Calculated properties

| Crystal | Space group | System | Method | Length of lattice vector a [Å] | Lattice parameter c [Å] | Average nearest-neighbor distance at the 8-coordinate dopant site [Å] | Volume change per atom [%] |
|---|---|---|---|---|---|---|---|
| TaWMo4Al2 | R-3m | Hf substituting for Ta, 1 in 4 | DFT-r2SCAN | 4.464 | 21.89 | 2.800 | 0.512 |